Al5 Ga1 N3 P3 (space group P3m1), Ge at the P position (next to 4 Al), site fraction 1/12
functional: SOGGA11
remark: doubtful
substitution energy: 1.91 eV

AgIn2Te3I (space group P1), neutral Te-on-I antisite, 28-atom cell
functional: PBEsol
mean radial displacement of the defect's first coordination shell (positive outward): -0.298 Å
maximum host-atom displacement: 0.331 Å

C1 Co3 Zn1 (space group Pm-3m), Cd at the Zn position, with 12.5% cadmium
functional: PBEsol
N(E) within ~0.4 eV of EF: 0.989 states/eV per atom
degree of spin polarisation around EF: -28.00 %
M_tot per cell: 8.076 μB
largest atomic spin magnetic moment: 0.372 μB

rhombohedral bismuth ferrite, K at the Bi position, site fraction 1/8
functional: PBEsol+SOC
M_tot per cell: 2.002 μB
largest atomic spin magnetic moment: 3.600 μB
maximum absolute site-resolved orbital moment m_orb: 0.026 μB

C2 S2 Sc3 Y1 (space group P3m1), neutral C vacancy defect (next to 3 Sc and 3 Y), supercell of 32 atoms
functional: r2SCAN
mean radial displacement of the defect's first coordination shell (positive outward): 0.095 Å
maximum host-atom displacement: 0.130 Å

Al2 As7 Ga6 Sb1 (space group Pmm2), neutral As vacancy defect (site 2 of 4), vs. pure elements, 32 atoms/cell
functional: LDA
remark: doubtful: it includes the strain energy of another functional's geometry
energy of formation: 3.68 eV

H-phase Ti2AlN, (10-10) slab, film thickness 10.3 Å
functional: LDA
E_vac − EF: 3.73 eV

La1 Te3 Zr1 (space group C2/m), neutral Zr vacancy defect, supercell of 30 atoms
functional: LDA
N(E) within ~0.4 eV of EF: 0.403 states/eV per atom